Calculated properties

With AMSET (on r²SCAN's bands), we obtain for monoclinic ScGaO3 (No. 12) (wavelength: 193, thickness: 2000, diameter: 50, bias: 3, gap: HSE06, bands: semilocal, electron mobility: 60) (remark: with an input set by hand) a hole drift mobility in the photodiode of 4.4 cm² V⁻¹ s⁻¹.